(111) face of bare iridium, ordered monolayer of the alcohol C18H38O (R-OH → RO* + ½ H2, R = octadecyl), 5.24 molecules per square nanometre, with 1 in the computational cell by rev-vdW-DF2 -> count of tail torsion angles in the gauche state 0 per cell, average number of bonds formed with the substrate 1 per molecule, length of the bond between the molecule's oxygen atom and the surface iridium atom 1.98 Å
(111) face of bare platinum, ordered monolayer of the alcohol C18H38O (R-OH → RO* + ½ H2, R = octadecyl), 4.28 molecules per square nanometre, with 2 in the computational cell by rev-vdW-DF2 -> count of tail torsion angles in the gauche state 0 per cell, average number of bonds formed with the substrate 1 per molecule, bond length ⟨r(O_mol–Pt_surf)⟩ 1.99 Å
(110) face of bare niobium, ordered monolayer of the thiol C4H10S (R-SH → RS* + ½ H2, R = butyl), 3.72 molecules per square nanometre, with 2 in the computational cell by rev-vdW-DF2 -> count of tail torsion angles in the gauche state 0 per cell, average number of bonds formed with the substrate 4 per molecule, bond length ⟨r(S_mol–Nb_surf)⟩ 2.60 Å
clean β-Ga2O3(010), ordered monolayer of the amine C8H19N (R-NH2 → RNH2*, R = octyl), 4.37 molecules per square nanometre, with 3 in the computational cell by rev-vdW-DF2 (remark: includes a rearrangement of the surface) -> count of tail torsion angles in the gauche state 0 per cell, average number of bonds formed with the substrate 1 per molecule, bond length ⟨r(N_mol–Ga_surf)⟩ 2.04 Å
(111) face of bare nickel, ordered monolayer of the phosphonic acid C11H23O3P (R-PO(OH)2 → RPO3H* + ½ H2, R = undec-10-enyl), 3.21 molecules per square nanometre, with 1 in the computational cell by rev-vdW-DF2 -> count of tail torsion angles in the gauche state 0 per cell, average number of bonds formed with the substrate 2 per molecule, bond length ⟨r(O_mol–Ni_surf)⟩ 1.96 Å